First-principles data

rVV10 predicts that Pt3GeSe4Te4 (Cm) (remark: doubtful: the cell and its end members may not have kept one structure) has an enthalpy of mixing ΔH$_{mix}$ from the P21/m end members PtSeTe and GeSeTe of 0.999 meV atom⁻¹.